Calculations on one HCl molecule in SiO2 glass (bottleneck of one cell, ring = 9 Si + 9 O, d(bottleneck center–nearest atom) = 2.51 Å in the unperturbed host, guest–host d_min = 1.70 Å for H···O) with transition-state theory on r2SCAN+rVV10 (remark: not checked against measurements; a learned potential made the glass; may hold only below about 10^5 Pa; uncertain by an order of magnitude or more; a real film may be far more permeable) yield a log10 P at 25 °C for that cell (dilute-gas permeability P in mol/(m·s·Pa)) of -17.8.